DFT results

Task: estimate the AM05 result for a Cd_Co center in GaCoCr2O6 in R3 (1 in 4).
Answer: total spin moment m_s of the cell 23 Bohr magnetons and largest single-site spin moment (m_max) 2.697 Bohr magnetons

Q: What does vdW-DF give for a Ni_Cu center in CuAs3O8 in C2/m (1 in 4) (remark: doubtful: the moment doesn't fit the electron count, so bands are partly filled on this k-mesh)?
A: The total spin moment m_s of the cell is 2.821 Bohr magnetons and the largest single-site spin moment (m_max) is 1.550 Bohr magnetons.

Q: What does rMGGAC give for Nb substituting for Y in M-YTaO4 in C2/c (1 in 4)?
A: The total spin moment m_s of the cell is 2 Bohr magnetons and the largest single-site spin moment (m_max) is 1.502 Bohr magnetons.

Task: estimate the optB88-vdW result for a Rh_Hg center in HgTe in F-43m (1 in 16) (remark: doubtful).
Answer: total spin moment m_s of the cell 1.002 Bohr magnetons and largest single-site spin moment (m_max) 0.446 Bohr magnetons

Task: estimate the HSE06 result for Au substituting for Cu in Mg4CuO5 in I4/mmm (1 in 5).
Answer: total spin moment m_s of the cell 3 Bohr magnetons and largest single-site spin moment (m_max) 0.736 Bohr magnetons

Task: estimate the r2SCAN+D3(BJ) result for a neutral V_F center (next to 2 Y) in ordered Na0.5Li0.5YF4 in Cmcm (24-atom cell).
Answer: total spin moment m_s of the cell 1 Bohr magnetons and largest single-site spin moment (m_max) 0.074 Bohr magnetons

Q: What does r2SCAN give for a neutral Pd vacancy (site 4 of 5) in VCrPd14 in P4/mmm (32-atom cell) (remark: doubtful)?
A: The total spin moment m_s of the cell is 7.341 Bohr magnetons.

Task: estimate the PBEsol result for a neutral Ca vacancy in Cs2CaSe2 in C2/c (30-atom cell) (remark: doubtful: the moment doesn't fit the electron count, so bands are partly filled on this k-mesh).
Answer: total spin moment m_s of the cell 1.417 Bohr magnetons and largest single-site spin moment (m_max) 0.213 Bohr magnetons

Task: estimate the r2SCAN result for a Pb_Y center in 2H-CuYO2 (1 in 8) (remark: doubtful).
Answer: total spin moment m_s of the cell 0.125 Bohr magnetons and largest single-site spin moment (m_max) 0.017 Bohr magnetons

Task: estimate the r2SCAN result for a neutral Ca_W center in WCaSr2N4 in Pmn21 (32-atom cell).
Answer: total spin moment m_s of the cell 4 Bohr magnetons

Q: What does PBEsol give for a Sn_Ir center in IrBaCsH6 in F-43m (1 in 8)?
A: The total spin moment m_s of the cell is 1 Bohr magnetons and the largest single-site spin moment (m_max) is 0.020 Bohr magnetons.

Q: What does PBEsol give for a neutral K vacancy (next to 4 K and 6 Tl) in KTl in Cmce (24-atom cell) (remark: doubtful: the moment doesn't fit the electron count, so bands are partly filled on this k-mesh)?
A: The total spin moment m_s of the cell is 0.722 Bohr magnetons and the largest single-site spin moment (m_max) is 0.051 Bohr magnetons.